DFT results

- Ga₂PN [P4/mmm, No. 123], -1.2% biaxial strain in the (001) plane: PET-OMAD-S (machine-learned potential) lowest optical phonon at the zone centre (negative if imaginary) -233.5 cm⁻¹